Calculated properties

YScN$_2$(110) (space group P4/mmm), 4.7 Å slab / HSE06 / electron affinity: 1.93 eV